DFT results

1. tetragonal Mg₂Tm [P4/nmm]: r2SCAN meta-GGA volume 25.1 Å³ per atom
2. Bi2O(SeO3)2 [P-1]: HSE06+D3 net magnetic moment 0.00 μB per atom
3. rhombohedral In₂AuS₃Cl [R3̄m]: r²SCAN+rVV10 shear modulus 20 GPa, Young's modulus 54 GPa
4. Zn2Al4Cr3Te12 [C2/m]: r²SCAN+rVV10 (remark: the magnetic order is undecided) largest atomic moment 3.41 μB, magnetisation 0.19 T, size of the spin polarisation at Fermi level 100 %, lead of parallel spins over the best other order 2 meV per magnetic atom
5. triclinic Mn₈GdSr₇Se₈O₄₈ [P1]: r²SCAN+U volume 12.6 Å³ per atom
6. KNaBiS2 [P-1]: r²SCAN+rVV10 formation energy -0.93 eV per atom
7. trigonal Zn₃AgCa₂As₄ [P3̄m1]: r2SCAN meta-GGA shear modulus 28 GPa, Young's modulus 73 GPa
8. Ca2AcPI4 [P3m1]: HSE06 hybrid DFT calculated band gap 2.84 eV
9. triclinic TiCs₃S₃ [P1̄]: r2SCAN meta-GGA net magnetic moment 0.00 μB per atom
10. triclinic W₄Nb₄InCs₃O₂₄ [P1]: r²SCAN+U density 5.86 g/cm³, energy above competing phases 17 meV/atom
11. Ti4GeSi3 [P21/m]: r2SCAN meta-GGA bulk modulus 150 GPa
12. Ruddlesden–Popper Sn₂Ba₃O₇: derived from r²SCAN, and from the RPA on the lowest face (on RPBE's orbitals, with r²SCAN's relaxation) Griffith toughness by the RPA 0.47 MPa √m
13. BeP2N4 [R-3], (11-20) surface: r²SCAN+rVV10 surface energy 2.41 J/m²
14. chalcopyrite cadmium germanium diarsenide: r2SCAN meta-GGA shear modulus 31 GPa, Young's modulus 80 GPa [experiment: shear modulus = 28 GPa, Young's modulus = 76.2 GPa]
15. monoclinic W₂BiSe₃SBr₂Cl [C2], point defect As_Se: the study of a defect (r²SCAN+rVV10, along one configuration coordinate) room-temperature width of the acceptor's emission band 0.14 eV
16. GdHO [F-43m]: r²SCAN+U ΔSCF, scaled to measurement estimated energy of Ce³⁺'s lowest 4f-5d absorption 2.49 eV